[r2SCAN+rVV10] antipolar orthorhombic Pbca HfO₂, polar-phase (001) in-plane lattice, ε∥ = -1%, this phase in its lowest-energy epitaxial orientation: average Bader charge per Hf atom = 2.73 e, average Bader charge per O atom = -1.36 e
[r2SCAN+rVV10] tetragonal (P42/nmc) Hf0.5Zr0.5O2, clamped to the polar phase's (001) plane at -1% biaxial strain, in its own lowest orientation, one quasi-random Hf16Zr16O64 cell: average Bader charge per Hf atom = 2.74 e, average Bader charge per Zr atom = 2.70 e, average Bader charge per O atom = -1.36 e